| Compound | Symmetry | System | Method | Remark | Atomic spin population (Voronoi partitioning) [electrons] |
|---|---|---|---|---|---|
| monoclinic HfO2 | P21/c | interstitial Ru, charge +2, spin 1, about Ci symmetry, nucleus: Ru with 4 O at 2.00 Å and 2 Hf at 2.56 to 2.57 Å, part of the defect and with the most spin | r2SCAN on HSE06 geometries | the ground state is unsure | 1.592 |